Q: What does PBE0-D3(BJ)//ωB97X-D3(BJ) give for O atom loss from gaseous MoOBr to form MoBr (remark: not checked against measurements)?
A: The dissociation energy at 0 K is 5.90 eV.

Task: estimate the HSE06 on r²SCAN geometries result for an O atom (bonded to 1 In and 2 Ga; 2.88 Å from the defect) at interstitial H (charge -1; as a hydroxyl; nearest metals Ga at 2.4 Å, Zn at 2.8 Å, In at 2.9 Å, Ga at 3.0 Å and Ga at 3.2 Å) in low-density amorphous InGaZnO₄ (5.24 g/cm³) (remark: such values missed their lab check; a learned potential made the glass; it may ionize in a larger cell; metals trap two of the electrons, and in HSE06 such forms are almost never as stable as charge +1; includes a lasting rearrangement of the glass).
Answer: C_Q(¹⁷O) 4.52 MHz